According to HSE06, a vacancy of Mg in MgO (space group Fm-3m) (charge -1, spin 1/2, about C4v symmetry, nucleus: Mg with 6 O at 2.02 to 2.15 Å, 2.15 Å from the atom with the most spin, mean of 4 alike) (remark: HSE06, which gave the structure, may spread the hole too far; the isotropic part lacks core polarization) has a principal ²⁵Mg hyperfine value (smallest in size) of 1.69 MHz, a principal ²⁵Mg hyperfine value (middle in size) of 2.35 MHz and a principal ²⁵Mg hyperfine value (largest in size) of 2.39 MHz.